DFT results

When Al(CH3)3 adsorbed on Al-terminated RuAl(100) is calculated with detailed balance with unit sticking on optB88-vdW//rev-vdW-DF2 (remark: the same calculation in rev-vdW-DF2 missed its lab check on binding energies), the log10 k_des(200 °C) in s⁻¹ is 3.9, the log10 k_des(300 °C) in s⁻¹ is 6.5 and the log10 k_des(400 °C) in s⁻¹ is 8.3.